NaAgO (#139) | DFT (PBE) | computed band gap: 1.27 eV
ordered ZnS0.6Se0.4 (#160) | PET-OMat-S (machine-learned potential) | volume: 21.5 Å³/atom
Nb2O5 (niobia) (#55) | DFT (PBE) (remark: doubtful) | hole mass (harmonic mean over directions): 5.046 m_e
ordered SnS0.5Se1.5, 2D sheet | HSE06@PBE | computed band gap: 1.45 eV
KLiBi2O6 (R32) | DFT (PBEsol) | lowest optical phonon at the zone centre (negative if imaginary): -179.0 cm⁻¹
BaSrMg4Sb4 (#164), keeping the BaSrMg4Bi4 lattice | GLLB-SC | mean electron effective mass: 0.39 m_e
CoSi (cobalt monosilicide) (#225) | DFT (PBE) | density of states at the Fermi level: 0.662 states/eV per atom | mean Fermi velocity: 4.703 10⁵ m/s
Co3TeO6 (cobalt orthotellurate) (#2) | PBE+U | formation energy: -1.42 eV/atom